When HfO₂, polar orthorhombic Pca21 structure, O sublattice 3.12% vacant with no charge compensation ((111)-oriented film, -2% biaxial strain, Hf₃₂O₆₂ supercell) is calculated with HSE06 on r²SCAN+rVV10 geometries (remark: not checked against measurements), the calculated band gap (counting any defect levels) is 2.27 eV.
When a (111) superlattice of perovskite SrTiO3 and CaZrO3 (1 and 1 cation planes in turn, stress-free, space group Pc) is calculated with DD-PBE0 on r²SCAN+rVV10 geometries (remark: not checked against measurements), the calculated band gap is 4.67 eV.